Calculations on B6RuSc2 (space group Pbam, orthorhombic) with r2SCAN yield an interband imaginary permittivity ε″ at 3 eV of 17 and an interband imaginary permittivity ε″ at 5 eV of 9.5.
Calculations on FSbSr (space group P2_1/m, monoclinic) with r2SCAN+rVV10 yield an interband imaginary permittivity ε″ at 3 eV of 2.6 and an interband imaginary permittivity ε″ at 5 eV of 5.4.
With r2SCAN, we obtain for Pt6ScTi (space group P4/mmm, tetragonal) an interband imaginary permittivity ε″ at 0.5 eV of 15, an interband imaginary permittivity ε″ at 0.75 eV of 23, an interband imaginary permittivity ε″ at 1 eV of 29, an interband imaginary permittivity ε″ at 1.25 eV of 34, an interband imaginary permittivity ε″ at 1.5 eV of 34 and an interband imaginary permittivity ε″ at 2 eV of 33.
With r2SCAN, we obtain for SrNi2In3 (space group Cmcm) an interband imaginary permittivity ε″ at 0.5 eV of 71, an interband imaginary permittivity ε″ at 0.75 eV of 31, an interband imaginary permittivity ε″ at 1 eV of 19, an interband imaginary permittivity ε″ at 1.25 eV of 17, an interband imaginary permittivity ε″ at 1.5 eV of 18 and an interband imaginary permittivity ε″ at 2 eV of 15.
Calculations on Cu5Pt6Zr (space group Cmmm, orthorhombic) with r2SCAN yield an interband imaginary permittivity ε″ at 3 eV of 16 and an interband imaginary permittivity ε″ at 5 eV of 7.2.
With r2SCAN, we obtain for Al7CaCu2Y2 (space group R-3m, rhombohedral) an interband imaginary permittivity ε″ at 0.5 eV of 42, an interband imaginary permittivity ε″ at 0.75 eV of 32, an interband imaginary permittivity ε″ at 1 eV of 29, an interband imaginary permittivity ε″ at 1.25 eV of 27, an interband imaginary permittivity ε″ at 1.5 eV of 32 and an interband imaginary permittivity ε″ at 2 eV of 27.
With r2SCAN, we obtain for La3Ge5 (space group Cmcm) an interband imaginary permittivity ε″ at 0.5 eV of 53, an interband imaginary permittivity ε″ at 0.75 eV of 36, an interband imaginary permittivity ε″ at 1 eV of 29, an interband imaginary permittivity ε″ at 1.25 eV of 24, an interband imaginary permittivity ε″ at 1.5 eV of 22 and an interband imaginary permittivity ε″ at 2 eV of 17.
Calculations on Ag4Sr3Zn4 (space group Immm, orthorhombic) with r2SCAN yield an interband imaginary permittivity ε″ at 0.5 eV of 92, an interband imaginary permittivity ε″ at 0.75 eV of 42, an interband imaginary permittivity ε″ at 1 eV of 30, an interband imaginary permittivity ε″ at 1.25 eV of 26, an interband imaginary permittivity ε″ at 1.5 eV of 17 and an interband imaginary permittivity ε″ at 2 eV of 9.2.
With r2SCAN, we obtain for Hf2VZn (space group P4/mmm, tetragonal) an interband imaginary permittivity ε″ at 0.5 eV of 65, an interband imaginary permittivity ε″ at 0.75 eV of 43, an interband imaginary permittivity ε″ at 1 eV of 30, an interband imaginary permittivity ε″ at 1.25 eV of 21, an interband imaginary permittivity ε″ at 1.5 eV of 18 and an interband imaginary permittivity ε″ at 2 eV of 21.
With r2SCAN, we obtain for AgBa5Ga2 (space group I4/mcm, tetragonal) an interband imaginary permittivity ε″ at 0.5 eV of 53, an interband imaginary permittivity ε″ at 0.75 eV of 33, an interband imaginary permittivity ε″ at 1 eV of 19, an interband imaginary permittivity ε″ at 1.25 eV of 22, an interband imaginary permittivity ε″ at 1.5 eV of 19 and an interband imaginary permittivity ε″ at 2 eV of 9.0.
Calculations on AgAu2Zn4 (space group P21/m) with r2SCAN yield an interband imaginary permittivity ε″ at 3 eV of 8.0 and an interband imaginary permittivity ε″ at 5 eV of 3.9.
Calculations on Pt2YZn5 (space group Immm, orthorhombic) with r2SCAN yield an interband imaginary permittivity ε″ at 3 eV of 8.8 and an interband imaginary permittivity ε″ at 5 eV of 5.8.
With r2SCAN, we obtain for Co3Hf2Zn (space group R-3m, rhombohedral) an interband imaginary permittivity ε″ at 3 eV of 16 and an interband imaginary permittivity ε″ at 5 eV of 7.8.
Calculations on AlGa2La (space group C2/m, monoclinic) with r2SCAN yield an interband imaginary permittivity ε″ at 0.5 eV of 50, an interband imaginary permittivity ε″ at 0.75 eV of 35, an interband imaginary permittivity ε″ at 1 eV of 34, an interband imaginary permittivity ε″ at 1.25 eV of 31, an interband imaginary permittivity ε″ at 1.5 eV of 28 and an interband imaginary permittivity ε″ at 2 eV of 26.
Calculations on Co2SbTe2 (space group P6_3/mmc, hexagonal) with r2SCAN+rVV10 yield an interband imaginary permittivity ε″ at 3 eV of 13 and an interband imaginary permittivity ε″ at 5 eV of 8.8.
With r2SCAN, we obtain for Zr3TaRu4 (space group R-3m) an interband imaginary permittivity ε″ at 0.5 eV of 56, an interband imaginary permittivity ε″ at 0.75 eV of 37, an interband imaginary permittivity ε″ at 1 eV of 28, an interband imaginary permittivity ε″ at 1.25 eV of 26, an interband imaginary permittivity ε″ at 1.5 eV of 21 and an interband imaginary permittivity ε″ at 2 eV of 22.
With r2SCAN, we obtain for NiScZn (space group Cmcm, orthorhombic) an interband imaginary permittivity ε″ at 3 eV of 13 and an interband imaginary permittivity ε″ at 5 eV of 7.9.
With r2SCAN, we obtain for MnCo2Zn (space group P4/mmm) an interband imaginary permittivity ε″ at 3 eV of 21 and an interband imaginary permittivity ε″ at 5 eV of 7.3.
Calculations on CaZn5 (space group P6/mmm) with r2SCAN yield an interband imaginary permittivity ε″ at 0.5 eV of 95, an interband imaginary permittivity ε″ at 0.75 eV of 38, an interband imaginary permittivity ε″ at 1 eV of 14, an interband imaginary permittivity ε″ at 1.25 eV of 13, an interband imaginary permittivity ε″ at 1.5 eV of 14 and an interband imaginary permittivity ε″ at 2 eV of 27.
Calculations on Ga4Y (space group P2_1/m, monoclinic) with r2SCAN yield an interband imaginary permittivity ε″ at 3 eV of 21 and an interband imaginary permittivity ε″ at 5 eV of 8.1.
Calculations on NiTeSe2 (space group R-3m) with r2SCAN yield an interband imaginary permittivity ε″ at 3 eV of 10 and an interband imaginary permittivity ε″ at 5 eV of 3.8.
Calculations on AuZr2 (space group C2/m, monoclinic) with r2SCAN yield an interband imaginary permittivity ε″ at 0.5 eV of 65, an interband imaginary permittivity ε″ at 0.75 eV of 46, an interband imaginary permittivity ε″ at 1 eV of 39, an interband imaginary permittivity ε″ at 1.25 eV of 34, an interband imaginary permittivity ε″ at 1.5 eV of 29 and an interband imaginary permittivity ε″ at 2 eV of 23.
With r2SCAN, we obtain for Ge3InSr2Zn4 (space group P-4m2, tetragonal) an interband imaginary permittivity ε″ at 3 eV of 21 and an interband imaginary permittivity ε″ at 5 eV of 6.2.
Calculations on Ba2CuGa5 (space group Cmcm) with r2SCAN yield an interband imaginary permittivity ε″ at 3 eV of 16 and an interband imaginary permittivity ε″ at 5 eV of 5.5.
With r2SCAN+rVV10, we obtain for Ba2SSe3Ti (space group Immm, orthorhombic) an interband imaginary permittivity ε″ at 0.5 eV of 2.7, an interband imaginary permittivity ε″ at 0.75 eV of 1.5, an interband imaginary permittivity ε″ at 1 eV of 2.6, an interband imaginary permittivity ε″ at 1.25 eV of 5.3, an interband imaginary permittivity ε″ at 1.5 eV of 9.8 and an interband imaginary permittivity ε″ at 2 eV of 11.
Calculations on Au3Hf (space group I4/mmm, tetragonal) with r2SCAN yield an interband imaginary permittivity ε″ at 0.5 eV of 42, an interband imaginary permittivity ε″ at 0.75 eV of 48, an interband imaginary permittivity ε″ at 1 eV of 34, an interband imaginary permittivity ε″ at 1.25 eV of 20, an interband imaginary permittivity ε″ at 1.5 eV of 15 and an interband imaginary permittivity ε″ at 2 eV of 13.
Calculations on La6In5Ga (space group Cmmm) with r2SCAN yield an interband imaginary permittivity ε″ at 3 eV of 9.5 and an interband imaginary permittivity ε″ at 5 eV of 5.5.
With r2SCAN, we obtain for Ag10LaSr (space group Pmmm, orthorhombic) an interband imaginary permittivity ε″ at 0.5 eV of 91, an interband imaginary permittivity ε″ at 0.75 eV of 48, an interband imaginary permittivity ε″ at 1 eV of 27, an interband imaginary permittivity ε″ at 1.25 eV of 18, an interband imaginary permittivity ε″ at 1.5 eV of 12 and an interband imaginary permittivity ε″ at 2 eV of 8.9.
Calculations on NbRuV2 (space group Fm-3m, cubic) with r2SCAN yield an interband imaginary permittivity ε″ at 3 eV of 19 and an interband imaginary permittivity ε″ at 5 eV of 13.
With r2SCAN, we obtain for Ag3Al4Ca2Mg (space group P-4m2, tetragonal) an interband imaginary permittivity ε″ at 0.5 eV of 72, an interband imaginary permittivity ε″ at 0.75 eV of 29, an interband imaginary permittivity ε″ at 1 eV of 16, an interband imaginary permittivity ε″ at 1.25 eV of 14, an interband imaginary permittivity ε″ at 1.5 eV of 12 and an interband imaginary permittivity ε″ at 2 eV of 8.1.
Calculations on Ag2BaMg4 (space group P4_2/mnm, tetragonal) with r2SCAN yield an interband imaginary permittivity ε″ at 0.5 eV of 67, an interband imaginary permittivity ε″ at 0.75 eV of 51, an interband imaginary permittivity ε″ at 1 eV of 42, an interband imaginary permittivity ε″ at 1.25 eV of 29, an interband imaginary permittivity ε″ at 1.5 eV of 23 and an interband imaginary permittivity ε″ at 2 eV of 18.
With r2SCAN, we obtain for Ag2Ca2Ga3 (space group C2/m, monoclinic) an interband imaginary permittivity ε″ at 0.5 eV of 70, an interband imaginary permittivity ε″ at 0.75 eV of 56, an interband imaginary permittivity ε″ at 1 eV of 43, an interband imaginary permittivity ε″ at 1.25 eV of 30, an interband imaginary permittivity ε″ at 1.5 eV of 22 and an interband imaginary permittivity ε″ at 2 eV of 18.